Calculations on Re grain-boundary diffusion in the (112̄1)[11̄00] symmetric tilt GB of HCP Ru with RPBE (remark: the same calculation in r2SCAN missed its lab check) yield a migration barrier of the pair of substitutional Re and a vacancy on Ru sites (along [1-100]) of 1.39 eV and a migration barrier of the pair of substitutional Re and a vacancy on Ru sites (along [11-2-6]) of 1.44 eV.